First-principles data

GaAlN$_{2}$ [Pmn2$_{1}$]
functional: HSE06@PBE
calculated band gap: 4.28 eV

Sn$_{2}$Ge$_{3}$S$_{2}$Te$_{3}$(010) surface [Cm], 6.2 Å film
functional: GGA-PBEsol
calculated band gap: 0.32 eV

Si$_{6}$C$_{4}$SnGe [P1]
functional: r²SCAN
calculated band gap: 0.00 eV

SnGeO$_{4}$(010) surface [P2$_{1}$/c], 9.4 Å film
functional: HSE06@PBE
calculated band gap: 3.08 eV

In$_{2}$GaN$_{3}$ [Cmc2$_{1}$]
functional: HSE06@PBE
calculated band gap: 1.09 eV

Ga$_{6}$AsP$_{3}$N$_{2}$ [P1]
functional: r²SCAN+rVV10
calculated band gap: 1.79 eV

GaBP$_{2}$(11$\bar{2}$0) surface [P3m1], 7.0 Å film
functional: HSE06@PBE
calculated band gap: 1.68 eV

wurtzite GaN(10$\bar{1}$0) surface, 11.0 Å film
functional: PBE0@PBE
calculated band gap: 3.56 eV
measured: bulk GaN (2H, P63mc): band gap = 3.4 eV